Simulation summary

polar Pca2₁ phase of Hf₀.₅Zr₀.₅O₂ with 6.25 cat.% Gd and compensating vacancies on 1.56% of O sites, (111) film at +1% biaxial strain, one quasi-random Hf15Zr15Gd2O63 cell, single domain, axis 1 the long one and 3 along the polarization as counted from fluorite
functional: r2SCAN
remark: not checked against measurements
piezoelectric constant e33: -1.25 C/m²
piezoelectric constant e31: -2.02 C/m²
piezoelectric constant e32: -1.71 C/m²
piezoelectric constant e15: -0.33 C/m²
piezoelectric constant e24: 0.64 C/m²

monoclinic zirconium dioxide, N–vacancy defect pair (N_O–V_O), charge 0, spin 1/2, on the O site with 4 Zr at a mean 2.21 Å and the O site with 3 Zr at a mean 2.09 Å, about C1 symmetry
functional: r²SCAN on HSE06 geometries
net spin on all the N atoms: 0.05 electrons
net spin on all the O atoms: 0.26 electrons
net spin on all the Zr atoms: 0.69 electrons

gaseous Al(SiCl3)Cl2⁻, doublet, anion of: dichloro(trichlorosilyl)aluminium
functional: ωB97X-D3(BJ)
Al-Si distance: 2.465 Å
Al-Cl distance (center to ligand): 2.178 Å
Cl-Al-Cl angle: 110 degrees
Cl-Al-Si angle: 105 degrees

O vacancy binding two H atoms in amorphous In-Ga-Zn-O (In:Ga:Zn = 1:2:1)
functional: HSE06
remark: a learned potential made the glass; not checked against measurements; a larger cell would probably lower r2SCAN's barrier at some sites
standard deviation over sites of the lowest single-hop barrier (charge 0, from two H on metals to H2): 0.24 eV

hydroxylated monoclinic HfO₂(1̄11) slab carrying 2.3 bridging and 2.3 terminal OH groups per square nanometer, band of the bend of OH bonded to two Hf (the 4th highest in wavenumber of 4 such; one mode per cell) at the reacting site before the step (O)2HfCl2* + H2O → (O)2HfCl(OH)* + HCl (earlier: HfCl4 binds at O-H and loses Cl as HCl, then the grafted group loses Cl as HCl to another O-H), 1.3 nm² cell
functional: PBEsol
remark: not checked against measurements; rough, from few k-points
infrared intensity (per cell, summed over both in-plane directions): 180 km/mol

interstitial O in a stack of amorphous Al2O3 between Ru(0001) electrodes, 1.4 Å from the electrode's outer plane at interface 1, 10.5×10¹³ per cm²
functional: PBEsol
remark: one site in one model; includes a wider rearrangement of the stack; not checked against measurements
formation energy at the electrode's Fermi level (against O2 molecules): -2.96 eV

interstitial O₂ in a-InGaZnO with In:Ga:Zn = 2:3:1, at a site beside a void where it rests at charge 0 as a triplet O2 molecule, with O bonded to In at 2.53 Å, and O bonded to no metal, Fermi level at the conduction band minimum, against O2 gas
functional: HSE06 (relaxed in HSE06)
remark: a learned potential made the glass; not checked against measurements, and a related check on crystals missed; without dispersion; one site in one model
formation energy (charge 0): 1.04 eV
formation energy (charge -1): 0.05 eV
formation energy (charge -2): -0.64 eV

the asymmetric 50.1° grain boundary (2 -3 0)/(-2 8 -7) (Σ39) in CsCl-type NiAl
functional: r2SCAN
remark: not checked against measurements
grain boundary energy: 1.35 J/m²